Calculated properties

2H-WSe2:V (P63/mmc, 12.5% W-site substitution, [V] = 2.0×10²¹ cm⁻³) (bulk layered crystal, periodic array of neutral dopants, at the undoped r2SCAN+rVV10 lattice, no spin-orbit coupling) was studied in TASK on r2SCAN+rVV10 geometries (remark: not checked against measurements), where its shift on doping of the fourth-lowest level into which the conduction band edge splits (majority spin) equals 0.157 eV and its spectral weight of the fourth-lowest level into which the conduction band edge splits (majority spin) equals 12 %.